{"formula": "V4NbB4", "sg": "I4/m", "case": "on the lattice of V4NbC4", "xc": "r2SCAN", "wavenumber of the lowest-lying optical phonon at the Brillouin zone centre (negative if imaginary) [1/cm]": 146.6}
{"formula": "Nb5Ta", "sg": "C2/m", "xc": "r2SCAN", "wavenumber of the lowest-lying optical phonon at the Brillouin zone centre (negative if imaginary) [1/cm]": 103.9}
{"formula": "monoclinic TiZr₂S₂Se₄", "sg": "No. 12", "case": "ε_biax = +1.5% in the (010) plane", "xc": "rVV10", "wavenumber of the lowest-lying optical phonon at the Brillouin zone centre (negative if imaginary) [1/cm]": -100.5}
{"formula": "rhombohedral ordered Cs₀.₅K₀.₅Br", "sg": "No. 166", "case": "P = 3 GPa", "xc": "PBEsol", "wavenumber of the lowest-lying optical phonon at the Brillouin zone centre (negative if imaginary) [1/cm]": 78.48}
{"formula": "rhombohedral Rb₃YCl₆ (rubidium yttrium chloride)", "sg": "No. 148", "case": "lattice fixed to that of Rb₃LaCl₆", "xc": "SevenNet-0 (machine-learned potential)", "wavenumber of the lowest-lying optical phonon at the Brillouin zone centre (negative if imaginary) [1/cm]": 34.43}
{"formula": "rhombohedral ordered LaAl₀.₅In₀.₅O₃", "sg": "No. 148", "xc": "PBEsol", "wavenumber of the lowest-lying optical phonon at the Brillouin zone centre (negative if imaginary) [1/cm]": 38.76}
{"formula": "tetragonal Ca₅OSe₄", "sg": "No. 119", "case": "lattice fixed to that of Cd₅OSe₄", "xc": "MACE-MPA-0+D3(BJ) (machine-learned potential)", "wavenumber of the lowest-lying optical phonon at the Brillouin zone centre (negative if imaginary) [1/cm]": -46.74}
{"formula": "BaPt4Cd", "sg": "F-43m", "case": "+2% biaxial strain in the (001) plane, other dimensions held", "xc": "PET-MAD-S 1.6 (machine-learned potential)", "wavenumber of the lowest-lying optical phonon at the Brillouin zone centre (negative if imaginary) [1/cm]": 62.20}
{"formula": "hexagonal ordered KCd₀.₅Zn₀.₅P", "sg": "No. 187", "xc": "PET-OMat-S (machine-learned potential)", "wavenumber of the lowest-lying optical phonon at the Brillouin zone centre (negative if imaginary) [1/cm]": 48.81}
{"formula": "hexagonal Hf₄AuGeN₂", "sg": "No. 187", "xc": "PBEsol", "wavenumber of the lowest-lying optical phonon at the Brillouin zone centre (negative if imaginary) [1/cm]": 53.67, "ab-plane electron-phonon resistivity at 300 K [μΩ·cm]": 23.21, "ρ_c (phonon-limited, 300 K) [μΩ·cm]": 102.4, "electron-phonon coupling strength λ": 0.385, "electron mean free path (EMFP) at 300 K [nm]": 6.770}
{"formula": "cubic LaRhTe (lanthanum rhodium telluride)", "sg": "No. 216", "xc": "vdW-DF3-opt1", "wavenumber of the lowest-lying optical phonon at the Brillouin zone centre (negative if imaginary) [1/cm]": 102.1}
{"formula": "tetragonal Sr₂AgGa intermetallic", "sg": "No. 123", "xc": "PBEsol", "wavenumber of the lowest-lying optical phonon at the Brillouin zone centre (negative if imaginary) [1/cm]": 71.74}